{"formula": "a-InGaZnO4 (low density, 4.75 g/cc)", "case": "In atom (bonded to 5 O and 1 H; to 6 O without the defect; 2.11 Å from the defect) at an O vacancy holding one H (charge +1; as H on metal; the missing O was bonded to 2 In and 1 Zn; nearest metals In at 1.7 Å, In at 2.4 Å, Ga at 3.1 Å, Zn at 3.3 Å and In at 3.6 Å)", "xc": "LAK on r2SCAN geometries", "remark": "such values missed their lab check, which had only other elements; a learned potential made the glass", "nuclear quadrupole interaction constant C_Q(¹¹⁵In) [MHz]": 197}